First-principles data

Within DFT (PBE), Ba2OI2 (Ibam) (-2.25% biaxial strain in the (001) plane) is found to have a strain-induced change in total energy of 5.976 meV atom⁻¹ and an average in-plane stress (σxx + σyy)/2 (tensile > 0) of -1.138 GPa.
Within HSE06+D3(BJ), ordered Sc0.5In0.5N (R-3m, No. 166) (+3% uniaxial strain along [1-100]) (remark: doubtful: it includes the strain energy of another functional's geometry) is found to have a strain-induced change in total energy of 25.72 meV atom⁻¹.
ordered AlAs0.5Sb0.5 (P3m1, No. 156) (-3% biaxial strain in the (0001) plane, other dimensions held) was studied in DFT (r2SCAN), where its strain-induced change in total energy equals 24.58 meV atom⁻¹ and its average in-plane stress (σxx + σyy)/2 (tensile > 0) equals -5.362 GPa.
Within SevenNet-0+D3(BJ) (machine-learned potential), GaAlPSb (I212121, No. 24) (+3.6% shear strain between [100] and [001]) is found to have a strain-induced change in total energy of 2.474 meV atom⁻¹ and a shear stress τ of 0.911 GPa.
Within MACE-MPA-0 (machine-learned potential), FeCoB2 (I-4m2, No. 119) (+2% uniaxial strain along [100], other dimensions held) is found to have a strain-induced change in total energy of 3.272 meV atom⁻¹ and a tension-positive uniaxial stress of 6.634 GPa.
Within DFT (r2SCAN), CdZn2O3 (Imm2, No. 44) (+0.75% biaxial strain in the (001) plane) is found to have a strain-induced change in total energy of 0.333 meV atom⁻¹ and an average in-plane stress (σxx + σyy)/2 (tensile > 0) of 0.542 GPa.
MnP-type NiSi (+0.8% biaxial strain in the (001) plane) was studied in CHGNet 0.3.0 (machine-learned potential), where its strain-induced change in total energy equals 0.465 meV atom⁻¹ and its average in-plane stress (σxx + σyy)/2 (tensile > 0) equals 0.610 GPa.
Within DFT (LDA), Al4PAs2Sb (Pm) (+1.6% uniaxial strain along [001]) is found to have a strain-induced change in total energy of 1.957 meV atom⁻¹ and a tension-positive uniaxial stress of 1.687 GPa.
B1 SrTe (+1.5% biaxial strain in the (001) plane) was studied in SevenNet-0 (machine-learned potential), where its strain-induced change in total energy equals 3.236 meV atom⁻¹ and its average in-plane stress (σxx + σyy)/2 (tensile > 0) equals 0.875 GPa.
Within PET-OMat-S (machine-learned potential), ThRh2Si2 (I4/mmm, No. 139) (+2.4% biaxial strain in the (100) plane, other dimensions held) is found to have a strain-induced change in total energy of 20.54 meV atom⁻¹ and an average in-plane stress (σxx + σyy)/2 (tensile > 0) of 7.497 GPa.
cubic CaF2 (+2% biaxial strain in the (001) plane) was studied in DFT (PBE), where its strain-induced change in total energy equals 4.981 meV atom⁻¹ and its average in-plane stress (σxx + σyy)/2 (tensile > 0) equals 3.260 GPa.
KB2C6 (Amm2, No. 38) (+1.5% uniaxial strain along [010], other dimensions held) was studied in DFT (PBE) (remark: doubtful), where its strain-induced change in total energy equals 3.289 meV atom⁻¹.
Within MACE-MPA-0 (machine-learned potential), γ-CuCl (+2% uniaxial strain along [001], other dimensions held) is found to have a strain-induced change in total energy of 1.106 meV atom⁻¹ and a tension-positive uniaxial stress of 0.886 GPa.
Within DFT (r2SCAN), ordered Mg0.4Zn0.6O (Imm2, No. 44) (+1.5% biaxial strain in the (010) plane) is found to have a strain-induced change in total energy of 3.967 meV atom⁻¹ and an average in-plane stress (σxx + σyy)/2 (tensile > 0) of 3.557 GPa.
Within DFT (PBEsol), hexagonal BaCl2 (-1% uniaxial strain along [0001]) is found to have a strain-induced change in total energy of 0.403 meV atom⁻¹ and a tension-positive uniaxial stress of -0.394 GPa.
Within PET-OMat-S (machine-learned potential), MoGeSi (P21/m, No. 11) (+2% uniaxial strain along [100]) is found to have a strain-induced change in total energy of 3.871 meV atom⁻¹ and a tension-positive uniaxial stress of 4.108 GPa.